First-principles data

| Formula | Symmetry | Case | Theory | Result |
|---|---|---|---|---|
| ZnCdMg2Se4 | Cm | (010) facet, 10.4 Å slab | HSE06 hybrid DFT | surface energy 0.36 J/m² |
| MgTe (magnesium telluride) | P42/mnm | (100) facet, 15.5 Å slab | DFT (PBEsol) | ionization potential 6.08 eV |